Computed values

Compound	Space group	System	Theory	Remark	Result
Zr4NiP	P4/mcc, #124	(101) facet, 8.1 Å thick	DFT (LDA)	doubtful: it includes the strain energy of another functional's geometry	surface energy γ 2.1 J m-2
MnCoNi6	C2/m, #12	-	DFT (r2SCAN)	-	lattice parameter along the a axis 7.812 Å; cell parameter along the b axis 3.540 Å; c 7.085 Å
Fe3IrSi4	R3	neutral Fe-on-Ir antisite, 32-atom cell	optB88-vdW	-	DOS near EF (about ±0.4 eV) 0.755 states/eV per atom; degree of spin polarisation around EF 5.71 %; net μ_spin per cell 3.866 μ_B; largest on-site spin moment 0.364 μ_B
MgCu2SiS3Se	Cm, #8	arsenic incorporated on the sulfur sublattice (site 2 of 2), 1 out of 12	PET-OMat-S (machine-learned potential)	-	substitution energy E_sub 1.7 eV
antiferrodistortive SrTiO3	-	fluorine incorporated on the oxygen sublattice (6-fold site), 16.7% F-doped	hybrid DFT (HSE06)	-	calculated occupied-unoccupied gap 0.000 eV
Y2Se3	C2/m, #12	neutral vacancy on the yttrium sublattice (site 2 of 3), 30-atom simulation cell, Se-rich chemical potentials	TM	doubtful: it includes the strain energy of another functional's geometry	formation energy E_f 3.3 eV
Sc3RuPt2	P-3m1, #164	(10-10) facet, 11.8 Å thick	hybrid DFT (HSE06)	-	workfunction 3.5 eV
LaZrPd2	P4/mmm, #123	(110) facet, 9.5 Å thick	DFT (LDA)	doubtful	DOS near EF (about ±0.2 eV) 0.986 states/eV per atom